DFT results

Task: estimate the LAK result for TiReS2Se2 in P-6m2 (-0.75% biaxial strain in the (0001) plane) (remark: doubtful).
Answer: maximum local spin moment 0.858 μB

When ZrOS (phase not stated) at ambient pressure is measured, the density is 4.87 g/cm³.
Q: What does DFT-PBEsol give for ZrOS in P-4m2 (at 15 GPa)?
A: The ρ is 5.246 g/cm³, the nearest-neighbor distance averaged over all atoms is 2.248 Å, the shortest Zr–neighbor distance in the first coordination shell is 2.180 Å, the longest Zr bond length in the first coordination shell is 2.315 Å and the ΔV/V is -22.37 %.

Task: estimate the DFT-PBEsol result for In2Al5Sb7 in I-4m2.
Answer: formation energy -0.09 eV atom⁻¹

Q: What does SevenNet-l3i5 (machine-learned potential) give for AgCd2FeTe4 in Cm?
A: The formation energy is -0.19 eV atom⁻¹.